According to rev-vdW-DF2, Al(N(CH3)2)3 adsorbed on Al/Sc-terminated Al3Sc(111) precovered with 3.4 N(CH3)2 per nm² (2.03 nm² cell) has an intramolecular Al–N bond length of the adsorbed species of 1.79 Å and an intramolecular C–N bond length of the adsorbed species of 1.45 Å.